Simulation summary

* V_O with 2 N substituting for 2 adjacent O, near the amorphous Al<sub>2</sub>O<sub>3</sub>/amorphous SiO<sub>2</sub> interface, at a depth of 1.2 Å in amorphous Al<sub>2</sub>O<sub>3</sub> from interface 1: HSE06 (remark: one site in one model; this method missed its lab check) one third of the trace of the 27Al hyperfine tensor A, atom with the most spin, charge state -3 371.8 MHz